Q: What does HISS give for HfTa2Nb3C6 in P4/mmm?
A: The volume is 11.1 Å³/atom.

Task: estimate the r2SCAN result for L10 NiFe (+1.5% biaxial strain in the (110) plane).
Answer: lowest optical phonon at the zone centre (negative if imaginary) 199.0 cm⁻¹

Task: estimate the r2SCAN+D3(BJ) result for Ba1 Ca1 Cd1 S3 in Cmcm (remark: doubtful: it includes the strain energy of another functional's geometry).
Answer: formation energy -1.94 eV/atom

Q: What does PBEsol give for Al2 Cu1 Ni1 Pt2 Ti2 in P-4m2 (at 10 GPa)?
A: The lattice constant a is 4.223 Å, the lattice constant c is 5.956 Å, the density is 10.35 g/cm³, the mean distance to the nearest neighbour is 2.576 Å, the shortest distance from Ti to its first shell of neighbours is 2.568 Å and the longest distance from Ti to its first shell of neighbours is 2.600 Å.

Q: What does PBEsol give for C1 Ga2 in P-3m1 (on the lattice of Al2C)?
A: The density of states within about 0.2 eV of the Fermi level is 0.255 states/eV per atom, the mean Fermi velocity is 7.084 10⁵ m/s, the Drude plasma energy (mean over directions) is 6.138 eV, the Drude plasma energy (in the basal plane) is 6.262 eV, the Drude plasma energy (along c) is 5.881 eV and the resistivity times mean free path, ρλ (mean over directions) is 11.96 10⁻¹⁶ Ω m².

Q: What does PBEsol give for Ag2 La1 Pd1 in R3m (remark: without LO-TO splitting)?
A: The highest zone-center phonon frequency is 178 cm-1.

Task: estimate the revTPSS result for Ge2 Pb1 Sn1 in P3m1.
Answer: density of states within about 0.4 eV of the Fermi level 0.126 states/eV per atom

Task: estimate the BLYP result for SiGe3N4O2 in P1.
Answer: mean electron effective mass 0.39 m_e

Q: What does r2SCAN+D3(BJ) give for Bi1 Br1 Zn1 in Cmcm (on the lattice of ZnBiI)?
A: The lowest optical phonon at the zone centre (negative if imaginary) is 20.12 cm⁻¹.

Q: What does HSE06 give for MgSnPSb in I212121 (on the lattice of MgSnPAs)?
A: The theoretical band gap is 1.17 eV.

Task: estimate the r2SCAN result for Al1 Ga1 Mg1 Se3 Te1 in P1.
Answer: mean electron effective mass 0.24 m_e

Task: estimate the PET-OMAD-S (machine-learned potential) result for C4 Nb1 Si2 Ta1 in P3m1.
Answer: formation energy 0.03 eV/atom

Task: estimate the PET-MAD-S 1.6 (machine-learned potential) result for Pt3 Sr1 Tl2 in P6/mmm.
Answer: bulk modulus 104 GPa

Task: estimate the HSE06 result for Cu2 In2 S1 Se4 Zn1 in Cm.
Answer: theoretical band gap 1.00 eV

Task: estimate the PET-OMAD-S (machine-learned potential) result for CaSnS2 in P4/mmm.
Answer: lowest optical phonon at the zone centre (negative if imaginary) 51.63 cm⁻¹

Task: estimate the r2SCAN result for RbK3Zn2As2H2 in Pm (-2.4% uniaxial strain along [001]) (remark: without LO-TO splitting).
Answer: highest zone-center phonon frequency 1299 cm-1